DFT results

crystal; space group; case; method; remark; result
(111)-oriented SrF2 surface; -; reaction Sr* + 2 F* + 2 H2(g) → Sr vacancy + SrH2(g) + 2 HF(g) at a top Sr atom (originally bonded to 7 F), 1.29 nm² cell; RPBE//r2SCAN+rVV10; r2SCAN+rVV10 missed its lab check on which materials etch; overall reaction energy per atom removed 9.48 eV
Ta2O5 glass; -; reaction Ta-O + HF → Ta-F + H-O of one molecule with one Ta-O bond, at one 2.06 Å bond picked for a low transition state, with the attacked Ta bonded to 5 O, and the leaving O to 2 Ta at an angle of 139° to the bond; rev-vdW-DF2 on r2SCAN+rVV10 geometries; "the same calculation in r2SCAN+rVV10 missed its lab check on reaction energies; a learned potential made the glass; other bonds change too; the search is unsure in glasses with a metal; the attacked bond doesn't fully break"; product-state energy with the free molecule plus empty glass as the zero of energy (negative = more stable) -0.73 eV
reaction Mo(CH3C(CH2)(CH3)N)((CH3)3CN)* → Mo((CH3)3CN)* + CH3C(CH2)(CH3)N* on Si-terminated hexagonal MoSi2(10-11); -; -; harmonic transition-state theory on RPBE//rev-vdW-DF2; the saddle has no imaginary mode on a rigid slab; "200 °C forward rate constant, log10(k/s⁻¹) 2.0; 300 °C forward rate constant, log10(k/s⁻¹) 3.9; 400 °C forward rate constant, log10(k/s⁻¹) 5.3; log10 of the site-normalized backward rate constant in s⁻¹ at unit coverages, 300 °C 2.3"
HfZrO4; Pc; interstitial Fe, an ordered alloy, in the lowest form on its migration path; DFT (r2SCAN); "a rival form or path lies close; not checked against measurements"; "defect relaxation volume in charge state +3 at EF = E_VBM 16.1 Å^3; V_rel (q = +3, EF = CBM) 22.3 Å^3"
CH3NCH2 adsorbed on the Ni(111) surface; -; -; detailed balance with unit sticking on optB88-vdW//rev-vdW-DF2; the same calculation in rev-vdW-DF2 missed its lab check on binding energies; "log₁₀ of the desorption rate coefficient in s⁻¹ at 200 °C 4.2; log₁₀ of the desorption rate coefficient in s⁻¹ at 300 °C 6.5; log₁₀ of the desorption rate coefficient in s⁻¹ at 400 °C 8.1"
carbon; Fd-3m; cleavage fracture along a (111) sheet of H_i defects, 18.24 H per nm² or 1 per primitive cell of the plane, neutral cell, cut between atomic planes 1.54 Å apart, with H on the relaxed surface after cleaving; DFT (r2SCAN); may be a surface state; ionisation potential of the surface with H (vacuum level minus highest occupied level) 2.35 eV
a-In–Ga–Zn–O with cation ratio In:Ga:Zn = 4:2:3; -; "In atom (bonded to 6 O; 3.67 Å from the defect) at interstitial H (charge -1; as H on metal; nearest metals Zn at 1.6 Å, In at 2.1 Å, In at 2.9 Å, In at 3.0 Å and In at 3.1 Å)"; DFT (r2SCAN); "not checked against measurements; a learned potential made the glass; usually not the lowest form at this charge; without the cell's charged background, about 0.2 eV higher per unit of positive charge; with the core hole its sign may differ"; "In 1s binding energy shift in the initial-state approximation, relative to the In mean in the pristine film -0.24 eV; In 1s binding energy shift without final-state effects, relative to the same atom in the absence of the defect 0.11 eV"
Y2Ni12As7; P-6; r2SCAN structure; LAK + Boltzmann transport with a constant relaxation time; "the same calculation in r2SCAN missed its lab check on Hall coefficients for a constant mean free path; so anisotropic that a polycrystal's value can lie far from the mean"; "ordinary Hall coefficient for B ∥ a and ωcτ ≪ 1 at 295 K (RH < 0 for electrons) 3.64 ×10⁻¹⁰ m³/C; normal Hall coefficient at 295 K in a weak magnetic field parallel to c (negative for n-type conduction) 6.10 ×10⁻¹⁰ m³/C; low-field ordinary Hall constant at 295 K, averaged over field directions (positive if hole-like) 4.46 ×10⁻¹⁰ m³/C"
Si-H bond oxidation by aqueous HO2⁻ (SiGe cluster model Si(GeH3)3-H); -; 3 further explicit waters, etchant at 1 mol/L, multistep oxidation; PBE0-D3(BJ)/SMD//B3LYP-D4; this method missed its lab check; "Gibbs free energy of association of the separated reactants into the reactant complex at 25 °C 19.9 kJ mol⁻¹; G(TS1) − G(separated reactants) for Si–O formation at 25 °C 42.6 kJ mol⁻¹; free energy of the adduct intermediate relative to the isolated reactants at 25 °C 23.0 kJ mol⁻¹; G(TS2) − G(separated reactants) at 25 °C (TS2: H–O formation, Si–H and O–O cleavage) 79.2 kJ mol⁻¹; relative Gibbs energy of the post-reaction complex (25 °C, separated reactants as zero) -407.0 kJ mol⁻¹"
gas-phase dissociative ionization e⁻ + InCl2(OSiMe3) → InCl2 + OSiMe3⁺ (rearranged) + 2 e⁻; -; -; ωB97M-V//ωB97X-D3(BJ); not checked against measurements; 0 K thermochemical threshold energy 9.65 eV
bare TiN(100); -; "C atom (bonded to O and Ru; one of 2 alike) of intact adsorbed tricarbonyl(1,3-cyclohexadiene)ruthenium, coverage 0.86 per nm²"; r2SCAN ΔSCF on r2SCAN+rVV10 geometries; not checked against measurements; "core-level C 1s binding-energy shift (relative to C bonded to O and Ru in gaseous Ru(chd)(CO)3, after adding the adsorbate-free surface's work function) -4.03 eV; initial-state part of the C 1s shift (relative to C bonded to O and Ru in gaseous Ru(chd)(CO)3, after adding the adsorbate-free surface's work function) -0.67 eV; final-state (screening) part of the C 1s shift (relative to C bonded to O and Ru in gaseous Ru(chd)(CO)3, after adding the adsorbate-free surface's work function) -3.36 eV"
amorphous HfO2 with 6.7 OH per nm²; -; "reaction Hf(NEtMe)4 → HfC12H32N4(H)* (in which the surface's O-H bond parts, with what it took from the surface in brackets; Hf(NEtMe)4 = tetrakis(ethylmethylamido)hafnium) at a full inhibitor layer of acetylacetone (enol) (bound by Hacac + OH* → C5H7O2* + H2O; 3.3 per nm²), less one molecule per cell,, 1.19 nm² cell, gas at 10 Pa"; transition-state theory on ωB97M-V//r2SCAN+rVV10; "not checked against measurements; crowded by its periodic images; one patch of a glass that a learned potential made; with estimated vibrations"; log10 of the rate constant from the adsorbed state in s⁻¹ at 250 °C -0.9